Calculated properties

Task: estimate the r2SCAN result for a neutral La-on-Ca antisite (next to 12 Ca) in Ca3La2 (R-3m) (35-atom cell).
Answer: density of states within about 0.4 eV of the Fermi level 1.331 states/eV per atom

Task: estimate the HISS result for In_{Ge} in CoSnGe (F-43m) (1-in-8 replacement).
Answer: density of states within about 0.4 eV of the Fermi level 0.362 states/eV per atom

Task: estimate the PBEsol result for neutral V_{Sn} (3-fold site) in Sn3Al2Ba3 (P21/m) (32-site supercell, all Δμ = 0 relative to the elemental phases).
Answer: formation energy 1.81 eV

Q: What does r²SCAN+SOC give for In_{Zn} (8-fold site) in Zn4Mg6Ba (P-6m2) (1-in-12 replacement) (remark: doubtful: it includes the strain energy of another functional's geometry)?
A: The substitution energy is -0.40 eV.

Q: What does HSE06 give for the (010) ZnSnCdO3 surface (P21/m) (6.6 Å thick layer)?
A: The mean distance to the nearest neighbour is 2.011 Å, the distance between the film's outermost nuclei is 4.200 Å and the shortest distance between two atoms is 1.927 Å.

Task: estimate the HSE06 result for neutral V_{Se} (site 2 of 2) in Ge7S2Se2Te3 (Cm) (56-site supercell, all Δμ = 0 relative to the elemental phases) (remark: doubtful: it includes the strain energy of another functional's geometry).
Answer: formation energy 2.73 eV

Task: estimate the r2SCAN result for Ge substituting for Si (next to 5 Hf, 3 Pd and 1 Si) in Hf2PdSi2 (C2/m) (1 in 12).
Answer: substitution energy 0.55 eV

Task: estimate the MS1 result for B8As3P5 (Cm).
Answer: theoretical band gap 1.32 eV

Task: estimate the r²SCAN+D3(BJ) result for neutral Cd_{Mg} in Zn2CdMg2O5 (R-3m) (40-site supercell, all Δμ = 0 relative to the elemental phases).
Answer: formation energy 4.15 eV

Q: What does AM05 give for Cd substituting for Si in β-Sr2SiO4 (P21/c) (1 in 4)?
A: The net spin moment of the cell is 0.000 μB and the largest spin moment on one atom is 0.000 μB.

Q: What does LDA give for Bi_{Mn} in Heusler SnCo2Mn (1-in-8 replacement)?
A: The density of states within about 0.4 eV of the Fermi level is 0.485 states/eV per atom, the spin polarisation near the Fermi level is 23.98 %, the net spin moment of the cell is 38.3 μB and the largest spin moment on one atom is 3.517 μB.

Task: estimate the HISS result for the (10-10) RhMn5 surface (P-62m) (11.3 Å thick layer).
Answer: density of states within about 0.2 eV of the Fermi level 0.588 states/eV per atom